{"formula": "wurtzite GaN", "sg": "P6_3mc", "case": "B_Ga-F_i associate, charge -1, C3v symmetry, local vibrational mode: the 2nd highest of 7", "xc": "DFT-r2SCAN", "mode kinetic energy fraction on N at 2.16 Å from the defect's F": 0.27, "fractional contribution of the defect's fluorine atom to the kinetic energy of the mode": 0.16, "fraction of the mode's kinetic energy on an N atom 1.63 Å from the defect's B (larger fraction of 2 such atoms)": 0.12, "mode kinetic energy fraction on N at 1.62 Å from the defect's B": 0.12, "proportion of the vibrational mode's kinetic energy carried by an N neighbour 1.63 Å away from the B of the defect (lesser share of 2 such neighbours)": 0.11, "fractional contribution of the defect's boron atom to the kinetic energy of the mode": 0.10}
{"formula": "ZB InP", "case": "Be_In-Se_P associate, charge 0, C3v symmetry, local vibrational mode: the 2nd highest of 4", "xc": "DFT-r2SCAN", "remark": "may lie within the host's longitudinal optical band", "fractional contribution of the defect's beryllium atom to the kinetic energy of the mode": 0.39, "largest single-atom fractional contribution to the mode kinetic energy among the 3 P neighbors 2.23 Å away from the Be of the defect": 0.14, "squared amplitude of the normalized mass-weighted eigenvector on a P atom 2.23 Å from the defect Be, 2nd largest of 3 such values": 0.14, "3rd largest fractional contribution to the mode kinetic energy among the 3 P neighbors 2.23 Å away from the Be of the defect": 0.13, "tilt of the defect Be atom's oscillation direction away from ⟨111⟩ [deg]": 0}